Simulation summary

gaseous [ZnF2]2 | PBE0-D3(BJ) | d_min(Zn-F), central atom to ligand 1.739 Å | d_max(Zn-F), center to ligand 1.918 Å | intrinsic atomic orbital charge on the central Zn 1.57 e | q(Zn) of the central atom from Bader analysis 1.44 e | separation of the two central atoms 2.911 Å